Crystal, Space group, Case, Functional, Remark, Result
reaction Rh(C2H4)2(Cp)* → Rh(C2H4)2* + (Cp)* on Rh(111) precovered with 7.6 CO per nm², -, lateral cell area: 1.57 nm², optB88-vdW//rev-vdW-DF2, the same calculation in rev-vdW-DF2 missed its lab check on clean surfaces' barriers; any barrier to entering the layer is left out; DFT didn't follow the whole path, TS energy vs. gas-phase reactant -1.55 eV
zinc-blende gallium phosphide, "F-43m, no. 216", "Cd–H defect pair (Cd_{Ga}–Hᵢ), charge -1, spin 1/2, about C3v symmetry, nucleus: Ga with 4 P at 2.35 to 2.37 Å and 1 H at 2.57 Å, 2.57 Å from the atom with the most spin, mean of 3 alike", PBEsol on HSE06 geometries, this charge is never the stable one, Voronoi spin population of the atom 0.041 electrons
gas-phase ligand exchange between HfH₃(CH₃O) and AlH₃ to form HfH₄ and AlH₂(CH₃O), -, -, ωB97X-D3(BJ), -, "internuclear separation of the reacting Hf–O bond in the first reactant 1.88 Å; MBO of the reacting Hf–O bond in reactant 1 1.14; atomic charge of Hf in the first reactant from Hirshfeld population analysis 0.73 e; Al–H bond length (reacting bond, second reactant) 1.59 Å; Mayer's bond order for the reacting aluminum-hydrogen bond in the second-listed reactant 0.95; Hirshfeld charge on Al in the second reactant 0.49 e"
α-SiO₂(0001) (quartz) with 9.7 geminal Si–OH groups per nm², -, "O atom (in a molecule with no bond to the surface; bonded to H and C; donating an H bond to O) of intact adsorbed acetic acid, areal coverage of 0.70 per square nanometer", HSE06 ΔSCF on r2SCAN+rVV10 geometries, "its lab check passed, but had no case like this", "O 1s core ionization energy (relative to the vacuum level of the surface with no adsorbate, calibrated using one experimental peak) 539.88 eV; O 1s BE shift from the substrate signal 1.90 eV"
H₂ on ethylbenzene-modified Mo(321) (1.8 ethylbenzene molecules nm⁻²), -, "1.67 nm² cell, PhEt: ethylbenzene", RPBE//rev-vdW-DF2, the same calculation in rev-vdW-DF2 missed its lab check on clean surfaces; it may split as it lands, binding energy to the surface (negative if bound) 0.00 eV
α-aluminum oxide, -, "C-for-Al substitution, charge state -1, free-carrier scattering neglected, defect concentration 1 × 10²⁰ cm⁻³, directionally averaged", PBEsol (partly with r2SCAN force constants) + T-matrix and Boltzmann transport, the same calculation in r2SCAN missed its lab check on dopants that give free carriers; the defect's scattering is probably a little low, phonon thermal conductivity at 200 K 46.5 W/m-K; phonon thermal conductivity at 400 K 20.7 W/m-K; phonon thermal conductivity at 600 K 14.0 W/m-K
bare W(110), -, "ordered monolayer of C6H6O (R-OH → RO* + ½ H2, R = phenyl), 4.72 molecules per nm², 2 per cell", rev-vdW-DF2, "this kind of calculation missed its lab check; a ring has leant over, and binds through its carbons", "monolayer thickness (top atom of the uncoated surface to top atom of the molecules, excluding H) 4.3 Å"
bare anatase TiO2(101), -, "ordered monolayer of the phosphonic acid C11H23O3P (R-PO(OH)2 → RPO3H* + H*, R = undec-10-enyl, H* on a surface anion), 2.58 molecules per nm², 1 per cell", BEEF-vdW on rev-vdW-DF2 geometries, this kind of calculation missed its lab check; such changes were mostly too negative, coating-induced vacuum level shift without band bending -1.20 eV
C (carbon), "Fd-3m, no. 227", "divacancy (V_{C}–V_{C}), M_tot = 1 μ_B at q = -1, M_tot = 0 μ_B at q = -2", HISS, the spin is unsure; may be a broken-symmetry spin state; such values missed their lab check, "lattice relaxation energy in charge state -1, starting from the relaxed structure of charge state -2 0.11 eV; mean number of phonons emitted (Huang–Rhys factor) on relaxing in charge state -1 from the charge -2 geometry 1.3; energy of the effective phonon mode at charge -1, 1D configuration coordinate for the -1/-2 transition 86 meV; lattice relaxation energy in charge state -2, starting from the relaxed structure of charge state -1 0.10 eV; mean number of phonons emitted (Huang–Rhys factor) on relaxing in charge state -2 from the charge -1 geometry 1.2; energy of the effective phonon mode at charge -2, 1D configuration coordinate for the -1/-2 transition 83 meV"
reaction Al(CH3CH(CH2)CH3)3* → Al(CH3CH(CH2)CH3)2* + CH3CH(CH2)CH3* on Al-terminated D023-ZrAl3(110), -, -, rev-vdW-DF2, "this method missed its lab check; no saddle, as the path falls straight to the products; a reactant or product has no intact minimum", peak energy of the proposed reaction pathway with respect to the gaseous reactant -1.52 eV
bare Co(0001), -, "surface Co atom (bonded to 9 Co, and to C of the adsorbate; level with the adsorbate-free surface's top heavy atom; one of 8 alike) beside the adsorbed product of the step AlMe* → Al* + Me* (earlier: AlMe3 monomer dissociates at its bond to Me, then the fragment gives Me to the face), coverage 1.19 per nm²", r2SCAN ΔSCF on r2SCAN+rVV10 geometries, "its lab check passed, but had no case like this; its calibration, in a metal, may not carry over; the product may have lower forms; about the mean of a spin-split line", "binding energy of the Co 2p3/2 photoemission line (zero at the Fermi level, calibrated using one measured line) 778.36 eV"
"hydroxylated hexagonal La2O3(0001), with 10.0 OH per nm²", -, "C atom (in C3H9Si; bonded to 3 H and Si; one of 3 alike) of reacted SiMe3Cl (split into C3H9Si (on O) and Cl (on La)), coverage 0.83 per nm²", r2SCAN on r2SCAN+rVV10 geometries, "one of several forms of this termination; the surface is metastable, as it has a lower form; other products may be lower", ground-state q_Bader(C) -0.75 e; difference between the highest and lowest initial-state C 1s shifts of like atoms 0.26 eV
HfZrO₄ (HZO), "Pc, no. 7", "F–Y defect pair (F_{O}–Y_{Hf}), polar orthorhombic polymorph, (001) planes occupied alternately by hafnium and zirconium, defect of net charge 0 at the oxygen position 2.04 to 2.13 Å from 2 Hf and 2.17 Å from 1 Zr", r2SCAN, such values missed their lab check, "O 1s XPS binding energy shift from the pristine host (initial-state approximation, one atom 4.8 Å away from the defect center) 0.19 eV; O 1s XPS binding energy shift from the pristine host (initial-state approximation, one atom 4.9 Å away from the defect center) 0.19 eV"
bare Ir(111) surface, -, "C atom (bonded to 3 H and C; one of 6 alike) of intact adsorbed W(NtBu)2(NMe2)2, areal coverage of 0.63 per square nanometer", r2SCAN ΔSCF on r2SCAN+rVV10 geometries, "its lab check passed, but had no case like this; a charge-transfer final state, so the main line may lie higher", "binding energy of the C 1s photoemission line (zero at the Fermi level, calibrated using one measured line) 284.83 eV"
SiHF₂(a) → SiHF(a) + F(a) on the Pt(111) facet, -, -, optB88-vdW//rev-vdW-DF2, the same calculation in rev-vdW-DF2 missed its lab check, activation energy from the adsorbed reactant 1.72 eV
amorphous In-Ga-Zn oxide (In:Ga:Zn = 2:3:1), -, "In atom (neighbours O at 2.07, 2.09 and 2.12 Å; nearest metal Ga at 3.09 Å; 2.63 Å from the defect) with the most spin in its sphere at an O vacancy holding one H (charge 0; as H on metal; the missing O was bonded to 1 In and 2 Ga; nearest metals Ga at 1.8 Å, Ga at 2.0 Å, In at 2.5 Å, In at 2.6 Å and Ga at 3.5 Å)", LAK on r2SCAN geometries, not checked against measurements; a learned potential made the glass; it may ionize in a larger cell; the isotropic part lacks core polarization; this form is never the stable one in HSE06, ¹¹⁵In hyperfine tensor average (Axx + Ayy + Azz)/3 5535 MHz; principal ¹¹⁵In hyperfine coupling constant of least magnitude 5469 MHz; second-strongest principal hyperfine coupling to the indium-115 nucleus 5470 MHz; ¹¹⁵In A-tensor principal value (largest by absolute value) 5665 MHz
vitreous Ta₃N₅, -, "reaction Ta-N + CH3OH → Ta-OCH3 + H-N of one molecule with one Ta-N bond, for cleavage of one 1.98 Å bond selected for a low transition-state energy, where the attacked Ta has 5 N neighbors and the departing N has 3 Ta neighbors, with angles of 95° and 159° to the bond at that N", PBE0-D3(BJ) on r2SCAN+rVV10 geometries, "barely checked against measurements; a learned potential made the glass; other bonds change too; probably about 0.2 eV too low, to judge by coupled cluster on molecules; the search is unsure in glasses with a metal; the attacked bond doesn't fully break", energy of the activated complex relative to the free gas and the bare glass 0.86 eV
reaction Sc(Me-amd)2* → Sc(Me-amd)* + Me-amd* on Sc/Si-terminated ScSi(010) (axes c < a < b), -, "Me-amd: N,N'-dimethylacetamidinate", RPBE//rev-vdW-DF2, this method puts whole depositions too far uphill, reaction energy for separately adsorbed reactants and products 0.85 eV
clean In₀.₅Ga₀.₅As(110) surface, -, "surface Ga atom (bonded to 3 As, and to 2 O of the adsorbate; 2.1 Å below the adsorbate-free surface's top heavy atom) beside reacted O3 (split into O2 (on As and Ga) and O (on As and Ga)), areal coverage of 0.69 per square nanometer", r2SCAN+rVV10, the alloy is an ordered stand-in; other products may be lower, minimum Ga–As bond length 2.47 Å; maximum bond distance r_max(Ga–As) 2.58 Å; distance from Ga to the nearest O atom of the adsorbate 1.95 Å; length of the longest gallium–oxygen bond to the adsorbed species 2.11 Å
the reaction SiH3N(CH3)2* → SiH2N(CH3)2* + H* on Si-terminated Mo3Si(110) precovered with 3.7 N(CH3)2 per nm², -, 1.35 nm² cell, r2SCAN+rVV10//rev-vdW-DF2, "the same calculation in rev-vdW-DF2 missed its lab check on clean surfaces' barriers; the layer rearranges into a higher form than its reference, and a lower one may exist; the search may have missed a lower arrangement of the layer", "activation energy from the adsorbed reactant 0.23 eV; transition-state energy relative to that on the clean surface, both referenced to the gas phase 0.99 eV"
gas-phase dissociative ionization e⁻ + AsMe2(tBu) → AsMe2 + tBu⁺ + 2 e⁻, -, -, r2SCAN-D4//ωB97X-D3(BJ), not checked against measurements, thermochemical threshold at 0 K 8.91 eV
4H-silicon carbide, "P6₃mc, no. 186", "Cl–P defect pair (Cl_{C}–P_{C}), most favourable atomic arrangement for each defect charge", HSE06, not checked against measurements, "change in defect formation energy at -1.5% volumetric strain under hydrostatic deformation, charge state 0 568 meV; change in defect formation energy at +1.5% volumetric strain under hydrostatic deformation, charge state 0 -558 meV; change in defect formation energy at -2% biaxial strain in the (001) plane for charge state 0 1342 meV; change in defect formation energy at +2% biaxial strain in the (001) plane for charge state 0 -1390 meV; change in defect formation energy at -1% strain under uniaxial stress along [100] for charge state 0, most favorable orientation 221 meV; change in defect formation energy at +1% strain under uniaxial stress along [100] for charge state 0, most favorable orientation -304 meV"
SiO₂/Si₀.₅Ge₀.₅(001) strained to Si, -, "Si dangling bond (backed by two Si and one Ge, a model of the Pb1 centre) near the interface, 1.0 Å into the Si0.5Ge0.5 from interface 1, total charge 0, reaction: Si• + H2O → Si-OH + H", r2SCAN+rVV10 + transition-state theory with a kT/h prefactor, "one path at one site in one model; the released atom ends up bonded, not free; an end point may not be fully relaxed; the products have a lower arrangement; the end differs between HSE06 and r2SCAN; not checked against measurements", "log10 of the reverse-reaction rate per second with zero-point vibrational energy correction, 125 °C 2.7; log10 of the reverse-reaction rate per second with zero-point vibrational energy correction, 400 °C 7.1"
Ga impurity at the (11-21) symmetric tilt boundary with [1-100] tilt axis in hexagonal close-packed Ru, -, "ground-state solute position, one solute per 0.84 nm² of boundary", r2SCAN, -, nearest Ru neighbor distance of the Ga solute 2.53 Å; Bader charge of solute Ga 0.43 e; gallium solute atomic volume from Voronoi analysis 13.9 Å^3